Computed values

| crystal | symmetry | case | method | remark | result | measured |
|---|---|---|---|---|---|---|
| zinc telluride (ZnTe) | - | +1.6% biaxial strain in the (001) plane, other dimensions held | DFT (PBEsol) | doubtful | average ε∞ 9.276; mean long-wavelength refractive index 3.046 | unstrained ZnTe (cubic, point group -43m, F-43m): refractive index = 2.93 (single crystal, at 690 nm); unstrained ZnTe (zincblende, F-43m): electronic permittivity = 7.3 |
| Cd2AsCl | R3m | - | PBE+D3(BJ) | - | elastic stiffness c44 5.00 GPa; Poisson's ratio (Hill) 0.397; longitudinal wave speed cL in a polycrystal 2.879 km/s; transverse sound velocity vt of the polycrystalline aggregate 1.191 km/s; elastic Debye temperature θD 130.3 K | - |
| Mg2SnSiO6 | R3 | -1.5% uniaxial strain along [0001] | DFT (PBEsol) | - | CBM effective mass 0.38 m₀ | - |
| ordered Sn0.75Ge0.25 | C2/c | -2.4% biaxial strain in the (001) plane | DFT (PBEsol) | - | average DOS within approximately ±0.2 eV of the Fermi level 0.497 states/eV per atom; mean in-plane normal stress in the tension-positive convention -2.227 GPa | - |
| intermetallic Ni3Pd | Pmm2 | - | DFT (PBE) | - | calculated energy gap 0.00 eV | - |
| LaY5Al2O12 | Cm | +1.12% shear strain between [001] and [010] | r2SCAN meta-GGA | - | ΔE vs. the undeformed cell 0.324 meV/atom; σ_shear 0.655 GPa | - |
| HfTi3O8 | Cm | -0.75% biaxial strain in the (001) plane | DFT (PBE) | - | CBM effective mass 0.94 m₀ | - |
| KCu3MnS4 | P-43m | - | MACE-MPA-0 (machine-learned potential) | - | ΔHf -0.49 eV atom⁻¹ | - |